trigonal HfSe2(0001)/hexagonal K3As(0001) heterojunction by r2SCAN+rVV10 with HSE06 band edges -> ΔE_v (HfSe2 relative to K3As) -0.469 eV, ΔE_c (HfSe2 relative to K3As) -0.199 eV
Fm-3m PbS(111) on P63/m Sr3GaN3(0001) by r2SCAN+rVV10 with HSE06 band edges -> ΔE_v (PbS relative to Sr3GaN3) 0.302 eV, ΔE_c (PbS relative to Sr3GaN3) -0.675 eV
chalcopyrite MgGeAs2(101)/monoclinic Ta2O5(110) heterojunction by r2SCAN+rVV10 with HSE06 band edges -> ΔE_v (MgGeAs2 relative to Ta2O5) 3.78 eV, ΔE_c (MgGeAs2 relative to Ta2O5) 0.603 eV
F-43m InAs(110) on P21/c SrNb2O6(010) by r2SCAN+rVV10 with HSE06 band edges -> ΔE_v (InAs relative to SrNb2O6) 3.18 eV, ΔE_c (InAs relative to SrNb2O6) -1.04 eV
tetragonal BaSe3(001)/cubic LiCl(100) heterojunction by r2SCAN+rVV10 with HSE06 band edges -> ΔE_v (BaSe3 relative to LiCl) 1.47 eV, ΔE_c (BaSe3 relative to LiCl) -4.57 eV
trigonal ZrS2(0001)/anti-Ruddlesden–Popper Ca4Bi2O(001) heterojunction by r2SCAN+rVV10 with HSE06 band edges -> ΔE_v (ZrS2 relative to Ca4Bi2O) -2.27 eV, ΔE_c (ZrS2 relative to Ca4Bi2O) -1.53 eV
L-Mg2NF(001)/hexagonal MoTe2(0001) heterojunction by r2SCAN+rVV10 with HSE06 band edges -> ΔE_v (Mg2NF relative to MoTe2) -0.267 eV, ΔE_c (Mg2NF relative to MoTe2) 2.20 eV
Fm-3m KCl(100) on I-42d ZnSnSb2(100) by r2SCAN+rVV10 with HSE06 band edges -> ΔE_v (KCl relative to ZnSnSb2) -2.85 eV, ΔE_c (KCl relative to ZnSnSb2) 3.38 eV